1. deformation-type (intrinsic) stacking fault on (111) in a random fcc Ag₀.₉₁₇Mg₀.₀₈₃ alloy, without segregation: r2SCAN (remark: rough) expansion normal to the fault -0.03 Å
2. RuAl [Pm-3m], 0.2 at.% excess Al: r2SCAN + dilute-defect thermodynamics (remark: this method missed its lab check on diffusion in compounds; a lower path may exist; uses lower magnetic states in which it wasn't relaxed) effective activation energy at 300 °C of diffusion by the divacancy, formation plus migration 6.14 eV, effective activation energy at 300 °C of diffusion by the Al interstitial, formation plus migration 5.25 eV
3. non-crystalline Ga₂O₃, O atom (bonded to 3 Ga; 2.47 Å from the defect) at an O vacancy (charge +2; the missing O was bonded to 3 Ga; nearest metals Ga at 1.8 Å, Ga at 2.2 Å, Ga at 2.4 Å, Ga at 2.4 Å and Ga at 3.2 Å): r2SCAN (remark: such values missed their lab check; a learned potential made the glass; includes a lasting rearrangement of the glass) quadrupole coupling C_Q of ¹⁷O 5.51 MHz, field-gradient asymmetry η 0.51
4. α-quartz SiO₂(0001) surface with 9.7 geminal OH groups per nm², etch step (*O)2SiCl2 + HF(g) → (*O)SiCl2F + *OH (HF breaking the Si-O back bond), 1.44 nm² cell: transition-state theory on HSE06-D3(BJ)//r2SCAN+rVV10 (remark: r2SCAN+rVV10 missed its lab check on barriers) log10 of the rate of crossing the barrier in s⁻¹ (from the gas at 1 Torr, per free site, 25 °C) -18.1, log10 of the rate of crossing the barrier in s⁻¹ (from the gas at 1 Torr, per free site, 250 °C) -9.4, log10 of the rate of crossing the barrier in s⁻¹ (from the gas at 1 Torr, per free site, 600 °C) -4.6, log10 of the rate constant of crossing the barrier in s⁻¹ (from the adsorbed state, 25 °C) -14.7, log10 of the rate constant of crossing the barrier in s⁻¹ (from the adsorbed state, 250 °C) -3.1, log10 of the rate constant of crossing the barrier in s⁻¹ (from the adsorbed state, 600 °C) 3.1
5. Si₂CN₄ (silicon carbodiimide nitride) [Aea2], Mgᵢ: r2SCAN (remark: this charge state isn't settled) distance from the Mg atom to its nearest neighbour, N (charge +2) 2.14 Å, distance from the Mg atom to its nearest neighbour, N (charge +1) 2.04 Å, distance from the Mg atom to its nearest neighbour, N (charge -1) 2.08 Å, distance from the Mg atom to its nearest neighbour, N (charge -2) 2.04 Å, distance from the Mg atom to its nearest neighbour, N (charge -4) 2.22 Å
6. unsupported (101) nanosheet comprising 12 cationic layers of orthorhombic Pca21-HfO₂, polar axis c, with 1 × (F⁻ added on the positive face and O replaced by F on the negative face) per 36 Å² cell: r2SCAN+rVV10 (remark: not checked against measurements) effective coordination number in cation layer 7 (counted from the polarization's positive face) 6.8, effective coordination number in cation layer 8 (counted from the polarization's positive face) 6.8, effective coordination number in cation layer 9 (counted from the polarization's positive face) 6.7, effective coordination number in cation layer 10 (counted from the polarization's positive face) 6.8, effective coordination number in cation layer 11 (counted from the polarization's positive face) 6.5, effective coordination number in cation layer 12 (counted from the polarization's positive face) 5.1
7. non-crystalline In-Ga oxide of metal composition In:Ga = 1:2, O atom (bonded to 3 In and 1 Ga; to 2 In and 1 Ga without the defect; 2.74 Å from the defect) at an O vacancy (charge +2; the missing O was bonded to 4 In; nearest metals In at 2.0 Å, In at 2.2 Å, In at 2.5 Å, Ga at 3.2 Å and In at 3.5 Å): LAK on r2SCAN geometries (remark: such values missed their lab check; a learned potential made the glass; includes a lasting rearrangement of the glass) quadrupole coupling C_Q of ¹⁷O 5.69 MHz
8. gas-phase reaction SiCl2(CO) → SiCl2 + CO: ωB97M-V//PBE0-D3(BJ) (remark: not checked against measurements) bond dissociation enthalpy at 298 K -9.8 kJ/mol, Gibbs energy of reaction at 298 K and 1 bar -48 kJ/mol, Gibbs energy of reaction at 500 K and 1 bar -76 kJ/mol, Gibbs energy of reaction at 700 K and 1 bar -103 kJ/mol
9. the gas-phase reaction Ir(EtCp)(cod) → IrH(cod) + cyclo[C(CHCH3)CHCHCHCH], cod: 1,5-cyclooctadiene: r2SCAN-D4//PBE0-D3(BJ) (remark: not checked against measurements) reaction enthalpy at 298 K 328.1 kJ/mol
10. fluorinated α-Al2O3(0001), with 15.3 F per nm², ligand transfer F* + HI → I* + HF, which hands I to a top Al atom (originally bonded to 3 O and 3 F), 1.37 nm² cell: r2SCAN+rVV10 (remark: not checked against measurements) adsorption energy before reaction (negative if bound) -0.16 eV, reaction energy (from the separated reactants to the separated products) 1.92 eV, reaction energy (from the separated reactants to the adsorbed products, before desorption) 1.75 eV, desorption energy of the gaseous product 0.17 eV
11. Si(111), with one CH3 on each top Si atom, recoil ejection of Si(CH3) from the surface, kick along the outward normal to the group Si(CH3) as a whole, which has 3 Si-Si bonds to the surface and whose Si lies 2.30 Å below the highest atom, 1.15 nm² cell at 0 K: r2SCAN (remark: Bader's method divides the host's own bonds unreliably) Bader charge of the kicked Si (before the kick) 0.59 e, mean Bader charge of the Si bonded to it (before the kick) 0.04 e
12. L12 Al3Zr(111) with 16.4 O atoms per nm², deposited at random and annealed, mean of 2 samples, 116 Å² surface cell: r2SCAN (remark: not checked against measurements; a wider cell would probably scatter more) fraction of reflected electrons that keep their in-plane wavevector 0.58, fraction of electrons reflected into another band 0.22
13. H interstitial in amorphous In-Zn-O (In:Zn = 1:3), mean over sites: r2SCAN (remark: a learned potential made the glass; not checked against measurements; some of its traps are shallow in r2SCAN, and may ionise in a larger cell) energy as a hydroxyl beside two trapped electrons less that as a hydride (charge -1) -0.13 eV
14. Sn(NMe2)4 adsorbed on TiN(111), with a full layer of NH in the places of the next N, coverage 1.08 per nm², intact: r2SCAN+rVV10 (remark: an idealized termination) shortest hydrogen bond (N-H···N, from the surface's H to the acceptor) 2.26 Å, largest change in C-H bond length on adsorption 0.012 Å, largest change in Sn-N bond length on adsorption 0.011 Å
15. wurtzite AlN with Nd on 16.7% of the cation sites, stress-free, one quasi-random Al40Nd8N48 cell, uniform polarization reversal through the layered hexagonal structure: r2SCAN+rVV10 (remark: not checked against measurements) switching barrier 302.1 meV per formula unit, energy of the reversed state relative to the start, with the dopants left in place 10.5 meV per formula unit, spontaneous polarization (half the charge switched along c) 122.0 μC/cm²
16. bare C54-TiSi2(001), surface Si atom (bonded to 2 Si and 3 Ti, and to C of the adsorbate; 0.3 Å above the adsorbate-free surface's top heavy atom) beside reacted GaEt3 (split into C4H10Ga (on Si and Ti) and C2H5 (on Si and Ti)), coverage 0.64 per nm²: RPBE ΔSCF on r2SCAN+rVV10 geometries (remark: its lab check passed, but had no case like this; the thin slab distorts; the surface is metastable, as it has a lower form; other products may be lower) core-level Si 2p3/2 binding energy (from the Fermi level, calibrated to one measured line) 99.39 eV, core-level Si 2p3/2 binding-energy shift (relative to the substrate's own line) 0.31 eV